Calculated properties

Formula, Space group, Case, Functional, Isotropic hyperfine parameter a for ¹¹B [MHz], Dipolar hyperfine coupling T of ¹¹B (A∥ = a_iso + 2T) [MHz], Nuclear quadrupole coupling constant of ¹¹B [MHz], Spin density integrated over the atom's Voronoi cell [electrons]
BN, F-43m, "Mn on B's site, charge -1, spin 5/2, about Td symmetry, nucleus: B with 4 N at 1.56 to 1.57 Å, 4.44 Å from the atom with the most spin, mean of 12 alike", PBEsol on HSE06 geometries, -0.01, 0.27, 0.07, 0.001